| compound | symmetry | system | method | remark | result | measured |
|---|---|---|---|---|---|---|
| tetragonal diiron boride | I4/mcm | - | r²SCAN | - | net magnetization 1.5 μB per atom | saturation moment per atom 1.28 μB (Al2Cu type, bulk magnetic measurements) |
| trigonal Al2 O6 Sn1 Sr1 | P-3m1 | - | r2SCAN+D3(BJ) | doubtful | directionally averaged hole effective mass (harmonic mean) 3.656 m_e | - |
| hexagonal La1 Mg2 P3 Zn1 | P63/mmc | - | r²SCAN | - | directionally averaged hole effective mass (harmonic mean) 0.288 m_e | - |
| TaSiGe | P3112 | -1.6% uniaxial strain along [0001] | r2SCAN+SOC | - | computed band gap Eg 0.0 eV | unstrained TaSiGe (phase not stated): band gap 0 eV (metallic, no gap) |